crystal  space group  method  absorption of a small sphere in water (400 to 700 nm) [μm²/μm³]  absorption of a small sphere in water (700 to 1350 nm) [μm²/μm³]
Sc2IrGe2  P4/mbm  r²SCAN  11  6.1
MgAu4Zn2Sn  R-3m  r²SCAN  10  1.7
Pd8SnSb2  C2/m  r²SCAN  21  5.2
ordered CoSe0.5S1.5  P-3m1  r2SCAN+rVV10  17  7.4
NiSnS  P2_13  r²SCAN  11  3.3
Zr3Zn3C  Fd-3m  r²SCAN  16  4.9
Sr2MgCu3Sn4  P-4m2  r²SCAN  19  8.4
V4Cr3Ir  P4/mmm  r²SCAN  7.1  3.8
Y2TiIr4Si3  P-4m2  r²SCAN  11  5.8
CoIrZnGe  F-43m  r²SCAN  18  5.1
Sc4AsPS2  P2/m  r²SCAN  13  20
Pd6AuSb2  C2/m  r²SCAN  21  5.5
BaCuBi2  P4/nmm  r2SCAN+rVV10  20  6.5
SmMgIn  P-62m  r²SCAN  17  3.6
Ni2HfSi  P6_3/mmc  r²SCAN  13  5.7
Pt2TeS6  P-31m  r2SCAN+rVV10  6.5  2.5